Si(100)-p(2×2) (clean, buckled dimers), F atom (bonded to Ta, and to Si of the surface) of intact adsorbed TaF5, coverage 0.85 per nm² / r²SCAN ΔSCF on r²SCAN+rVV10 geometries (remark: not checked against measurements; partly dissociated, with a bond stretched by over 18%) / core-level F 1s binding-energy shift relative to F bonded to Ta in gaseous TaF5, a mean over 5 such atoms: -1.81 eV / initial-state contribution to the F 1s XPS shift relative to F bonded to Ta in the isolated TaF5 molecule, averaged over 5 such atoms: 0.35 eV / final-state effect on the F 1s BE shift, referenced to F bonded to Ta in the gas-phase TaF5 molecule (average of 5 such atoms): -2.16 eV
bare (10-10) face of AlN, F atom (in C4F3; bonded to C; F-C 1.34 Å; one of 2 alike) of reacted hexafluorobutadiene (split into 3 × F (on Al) and C4F3 (on Al and N)), coverage 1.08 per nm² / PBEsol ΔSCF on r²SCAN+rVV10 geometries (remark: not checked against measurements; other products may be lower) / core-level F 1s binding-energy shift (relative to F bonded to C in gaseous C4F6, a weighted mean over 6 such atoms): -3.09 eV
H-covered Ge(100)-p(2×1) with all dimers doubly occupied (one H per dimer Ge), F atom (in HF, which has no bond to the surface; bonded to H; donating an H bond to F) of reacted F2 (split into HF (with H from the slab, with no bond to the surface) and F (on Ge)), coverage 0.78 per nm² / PBEsol ΔSCF on r²SCAN+rVV10 geometries (remark: not checked against measurements; other products may be lower) / F 1s core-level shift with respect to F bound to another F in gaseous F2: -6.33 eV
Mo(110) slab with a p(2×1) array of O adatoms in threefold-coordinated hollows (½ monolayer), F atom (bonded to 2 Mo of the surface) of reacted ClF3 (split into Cl (on Mo) and 3 × F (on Mo)), coverage 0.89 per nm² / RPBE ΔSCF on r²SCAN+rVV10 geometries (remark: not checked against measurements; other products may be lower) / ΔEB(F 1s) + Φ(adsorbate-free surface), relative to the average over 3 F bonded to Cl in gaseous ClF3: -3.99 eV